DFT results

At the rev-vdW-DF2 level, the elementary step CCHCO* + * → CHC* + CO* on Rh(111) shows a carbon–carbon distance in the transition structure (bond being broken) of 2.02 Å, a magnitude of the TS imaginary frequency with the slab atoms held fixed of 533 1/cm, a q_ads(TS), net Bader charge of -0.49 e and a zero-point energy correction to the forward activation energy of -0.08 eV. According to r2SCAN+rVV10, one Al atom on free-standing monolayer 1H-WSe2 with one Se vacancy in the upper face (remark: not checked against measurements; assumes that the spin changes freely) has an energy barrier for penetration through the sheet from above, measured from the landing site of 3.26 eV and an out-of-plane diffusion barrier across the sheet from the bottom side, from the landing site of 2.08 eV. According to LAK on r2SCAN geometries, a Zn atom (neighbours O at 1.96, 2.00, 2.02 and 2.06 Å; H at 1.80 Å; nearest metal In at 3.01 Å; 1.8 Å from the defect) at interstitial H (charge 0; as H on metal; nearest metals Zn at 1.7 Å, Zn at 1.8 Å, Zn at 2.9 Å, In at 3.1 Å and Zn at 3.2 Å) in amorphous indium zinc oxide with an atomic In:Zn ratio of 1:2 (remark: a learned potential made the glass; the isotropic part lacks core polarization; this form is never the stable one in HSE06) has an A_iso(⁶⁷Zn) of -32.7 MHz, a ⁶⁷Zn hyperfine principal value (smallest in magnitude) of -25.5 MHz, an intermediate-magnitude ⁶⁷Zn A-tensor principal component of -26.9 MHz and a principal ⁶⁷Zn hyperfine coupling constant of largest magnitude of -45.7 MHz. According to DFT (r2SCAN), an O atom (bonded to 3 In and 1 Zn; 3.01 Å from the defect) at interstitial H (charge +1; as a hydroxyl; nearest metals In at 2.6 Å, Zn at 2.7 Å, In at 2.7 Å, In at 2.7 Å and In at 2.8 Å) in a-In–Ga–Zn–O with cation ratio In:Ga:Zn = 2:1:2 (remark: not checked against measurements; a learned potential made the glass; without the cell's charged background, about 0.2 eV higher per unit of positive charge; with the core hole its sign may differ) has an initial-state oxygen 1s core-electron binding energy minus its mean value in the film without defects of -0.22 eV and an initial-state O 1s core-level binding energy shift relative to the same atom in the defect-free structure of 0.11 eV.